compound & space group & case & functional & remark & defect formation energy [eV] \\
\hline
HfSnS2Te2 & #156 & neutral S vacancy (site 1 of 4), relative to the pure elements, supercell of 36 atoms & MS-B86bl & doubtful: it includes the strain energy of another functional's geometry & 3.3 \\
Ag2Cu & P4/mmm & neutral Cu vacancy, 24-atom cell, Ag-rich & r2SCAN & - & 0.7 \\
intermetallic MnCoNi6 & #12 & neutral Co on the Mn site, relative to the pure elements, supercell of 32 atoms & HSE06 & doubtful: it includes the strain energy of another functional's geometry & 0.2 \\
Ru2CuO6 (ruthenium copper oxide) & #136 & neutral Cu vacancy, relative to the pure elements, supercell of 36 atoms & PET-OMAD-S (machine-learned potential) & - & 1.9 \\
Ba5As2 (barium arsenide) & #2 & neutral As vacancy, As-rich environment, 28 atoms per supercell & r2SCAN & - & 3.6 \\
silver antimony telluride (AgSbTe2) & #164 & neutral Ag vacancy (site 1 of 2), relative to the pure elements, supercell of 36 atoms & HSE06 & doubtful: it includes the strain energy of another functional's geometry & 0.7 \\
CaAu6Si2 (calcium gold silicide) & #123 & neutral Si vacancy, relative to the pure elements, supercell of 36 atoms & PBEsol & - & 1.5 \\
LaRhC2 & P41 & neutral Rh vacancy, 32-atom cell, from the pure elements & HSE06 & doubtful: it includes the strain energy of another functional's geometry & 2.5 \\
SrCu12 & C2/m & neutral Cu vacancy (12-fold site), 26-atom cell, Cu-rich & BEEF-vdW & doubtful: it includes the strain energy of another functional's geometry & 0.7 \\
La3VAlS7 (lanthanum vanadium aluminum sulfide) & #173 & neutral S vacancy (site 1 of 3), relative to the pure elements, supercell of 24 atoms & MACE-MPA-0 (machine-learned potential) & not the ground state & 3.8 \\
MgZn3SeTe3 & #8 & neutral interstitial Mg, relative to the pure elements, supercell of 32 atoms & PBEsol & - & 0.4 \\
Hf2Zr2S5Te3 & #1 & neutral S vacancy (site 2 of 5), relative to the pure elements, supercell of 24 atoms & r²SCAN+rVV10+SOC & doubtful: it includes the strain energy of another functional's geometry & 4.3 \\
Rb2CdZn2O4 & C2/m & neutral O interstitial, 36-atom cell, from the pure elements & PBEsol & - & 0.5 \\
Zr2Ti3C5 (zirconium titanium carbide) & #166 & neutral C vacancy (site 2 of 3), relative to the pure elements, supercell of 40 atoms & SevenNet-0 (machine-learned potential) & - & 1.0 \\
intermetallic Nb5Ru3 & #123 & neutral Ru vacancy (site 1 of 2), Ru-rich environment, 32 atoms per supercell & SevenNet-0 (machine-learned potential) & - & 1.8 \\
intermetallic WFeIr6 & #123 & neutral Ir on the Fe site, relative to the pure elements, supercell of 32 atoms & PBEsol & - & 0.7 \\
intermetallic NiAu2Zn & #123 & neutral Ni on the Au site, relative to the pure elements, supercell of 32 atoms & r²SCAN+rVV10 & - & 0.3 \\
intermetallic NiAuIn4 & #123 & neutral Au vacancy, relative to the pure elements, supercell of 24 atoms & r²SCAN+SOC & - & 1.4 \\
Sr6NbO8 & Fm-3m & neutral O vacancy (5-fold site), 30-atom cell, from the pure elements & HSE06 & doubtful: it includes the strain energy of another functional's geometry & 6.2 \\
Zr3Nb3C2N4 & #99 & neutral Zr vacancy (site 3 of 3), relative to the pure elements, supercell of 48 atoms & PBEsol & - & 4.1 \\
HfZr2TaSe8 & P2/m & neutral Se vacancy (site 2 of 4), 24-atom cell, from the pure elements & optB88-vdW & doubtful: it includes the strain energy of another functional's geometry & 3.8 \\
CuHg2GaTe4 (copper mercury gallium telluride) & #82 & neutral interstitial Cu, relative to the pure elements, supercell of 32 atoms & PBEsol & doubtful & 1.1 \\
intermetallic Mg4Au2Ag3 & #164 & neutral Au vacancy, relative to the pure elements, supercell of 36 atoms & r2SCAN & - & 1.6 \\
intermetallic Ta2Ru & #63 & neutral Ta vacancy (next to 6 Ru and 8 Ta), Ru-rich environment, 36 atoms per supercell & PBEsol & - & 1.7 \\